First-principles data

diamond cubic Si [Fd-3m], C–Sb defect pair (CSi–SbSi), charge 0, spin 1/2, about C3v symmetry, nucleus: Si with 4 Si at 2.34 to 2.36 Å, 6.38 Å from the atom with the most spin, mean of 3 alike by PBEsol on HSE06 geometries (remark: the isotropic part lacks core polarization) → isotropic HFCC of ²⁹Si -7.01 MHz, ²⁹Si dipolar hyperfine coupling T (A∥ = a_iso + 2T) -0.78 MHz